Calculated properties

r2SCAN+rVV10 predicts that BaIn$_4$ in I4/mmm has a density of 6.70 g/cm³, a cohesive energy of 3.08 eV/atom and a states at Fermi level of 0.182 per eV per atom.

r2SCAN predicts that BaIn$_6$Ge$_2$ in P4/mmm has a density of 6.68 g/cm³, an energy above competing phases of 108 meV/atom, a cohesive energy of 2.87 eV/atom and a states at Fermi level of 0.47 per eV per atom.

r2SCAN+rVV10 gives YBiSe in P4/nmm a density of 7.81 g/cm³, an energy above competing phases of 48 meV/atom, a cohesive energy of 4.62 eV/atom and a states at Fermi level of 0.09 per eV per atom.

r2SCAN predicts that ThAl$_2$Ge$_2$ in P-3m1 has a density of 6.58 g/cm³, an energy above competing phases of 13 meV/atom, a cohesive energy of 4.57 eV/atom and a states at Fermi level of 0.44 per eV per atom.

PBE gives SrNiSn$_4$ in Cmcm a density of 6.82 g/cm³, an energy above competing phases of 27 meV/atom, a cohesive energy of 3.51 eV/atom and a states at Fermi level of 0.54 per eV per atom.

r2SCAN gives RaHCl in P4/nmm a density of 5.68 g/cm³, an energy above competing phases of -41 meV/atom and a cohesive energy of 3.48 eV/atom.

r2SCAN predicts that Bi$_{12}$ThO$_{20}$ in I23 has a density of 9.31 g/cm³, an energy above competing phases of 62 meV/atom and a cohesive energy of 4.22 eV/atom.

r2SCAN+rVV10 gives K$_3$AsI in P6$_3$/mmc a density of 2.61 g/cm³, an energy above competing phases of 225 meV/atom, a cohesive energy of 2.22 eV/atom and a states at Fermi level of 0.31 per eV per atom.

r2SCAN gives NaLiH$_2$ in R-3m a density of 1.21 g/cm³.

r2SCAN gives YIrGa in Pnma a density of 10.25 g/cm³, an energy above competing phases of -26 meV/atom, a cohesive energy of 5.64 eV/atom and a states at Fermi level of 0.54 per eV per atom.

r2SCAN predicts that KNb(BO3)2 in R-3 has a density of 3.31 g/cm³, an energy above competing phases of 20 meV/atom and a cohesive energy of 6.35 eV/atom.

r2SCAN+rVV10 predicts that Pb$_5$Al$_2$Te$_8$ in P-3m1 has a density of 6.85 g/cm³, an energy above competing phases of 57 meV/atom and a cohesive energy of 3.31 eV/atom.

r2SCAN predicts that CsCaLaTe$_3$ in Cmcm has a density of 4.33 g/cm³, an energy above competing phases of 155 meV/atom and a cohesive energy of 3.92 eV/atom.

PBEsol predicts that Li$_2$SrGe$_2$ in I4/mmm has a density of 3.88 g/cm³ and a states at Fermi level of 0.39 per eV per atom.

r2SCAN gives Pd$_{15}$P$_2$ in R-3 a density of 10.83 g/cm³, an energy above competing phases of 3 meV/atom, a cohesive energy of 4.29 eV/atom and a states at Fermi level of 0.35 per eV per atom.

r2SCAN gives Heusler ScNi$_2$In a density of 7.65 g/cm³, an energy above competing phases of 7 meV/atom, a cohesive energy of 4.39 eV/atom and a states at Fermi level of 0.58 per eV per atom.